Simulation summary

formula; symmetry; functional; result
Co1 Fe6 Ni3 Pd2; P4mm, tetragonal; DFT-PBEsol; "electronic density of states near the Fermi level (within about 0.4 eV) 0.894 states/eV per atom; electron spin polarization in an energy window around EF -49.51 %; largest on-site spin moment 2.789 μ_B"
La3 Pd8 Pt1; R-3m, rhombohedral; DFT-PBEsol; "electronic density of states near the Fermi level (within about 0.4 eV) 0.578 states/eV per atom; GH 41.96 GPa; VRH-averaged elastic modulus E 114.4 GPa; elastic stiffness coefficient c11 210.7 GPa; elastic stiffness coefficient c12 121.3 GPa; elastic stiffness coefficient c13 92.92 GPa"